Simulation summary

When Sr2Ir3InSn4 [P-4m2] is calculated with r2SCAN, the ρλ along the worst axis is 34.7 ×10⁻¹⁶ Ω m².
We ran r2SCAN on Sr2EuCu2NbO8 [I4/mcm, no. 140] and found that its bulk/shear modulus ratio is 1.82, its longitudinal acoustic velocity is 6.20 km/s, its vt is 3.49 km/s, its mean acoustic wave velocity is 3.89 km/s, its θD is 499 K and its minimum lattice thermal conductivity is 1.4 W m-1 K-1.
We ran r2SCAN on MnFePt6 [P4/mmm, no. 123] and found that its manganese electric field gradient (Vzz) is 0.02 ×10²¹ V/m², its iron electric field gradient (Vzz) is 0.96 ×10²¹ V/m² and its quadrupole asymmetry parameter for iron is 0.00.
We ran HSE06 on RhTeI [P21/m, no. 11] and found that its calculated band-gap energy is 1.13 eV.
We ran r2SCAN on Sc2ZnGa8 [P4/mmm, no. 123] and found that its ħω_p is 5.81 eV, its root-mean-square Fermi velocity is 8.08 ×10⁵ m/s, its ρλ is 12.7 ×10⁻¹⁶ Ω m², its lowest free-carrier plasma energy is 5.63 eV, its ωp,max is 5.90 eV and its ρλ along the most favorable axis is 12.4 ×10⁻¹⁶ Ω m².
We ran r²SCAN+rVV10 on Na2TcBr6 [P21/c] and found that its modulus of the technetium nuclear quadrupole coupling e²Qq/h is 2.47 MHz and its highest NQR transition frequency for Tc is 0.405 MHz.
When RbCuRhCl6 [C2, no. 5] is calculated with r²SCAN+rVV10, the local magnetic moment on Cu is 0.59 μ_B and the local magnetic moment on Rh is 0.03 μ_B.
We ran r2SCAN on Co2TiIn [Fm-3m, no. 225] and found that its n(Co 3d) per atom summed over filled states is 7.8, its occupied Co 3d band centre relative to EF is -2.29 eV, its n(Ti 3d) per atom summed over filled states is 2.9, its occupied Ti 3d band centre relative to EF is -2.17 eV, its n(In 5s) per atom summed over filled states is 1.2 and its occupied In 5s band centre relative to EF is -7.03 eV.
We ran r2SCAN on La3Fe7Ga2 [R-3m] and found that its formation energy per atom is -0.01 eV/atom.
When Hf2CoGa [P21/m, no. 11] is calculated with r2SCAN, the n(Ga 4p) per atom summed over filled states is 2.6 and the occupied Ga 4p band centre relative to EF is -2.62 eV.
When Ra2CuO3 [Immm, no. 71] is calculated with r2SCAN, the hole effective mass along b is 0.22 m_e, the hole effective mass along c is 3.7 m_e and the a-axis hole effective mass is 14 m_e.
We ran r2SCAN on the 151Eu nuclear gamma resonance (NGR) spectrum of EuNpO4(OH)·H2O [P-1, no. 2] and found that its Eu IS vs. EuF3 is -1.1 mm/s.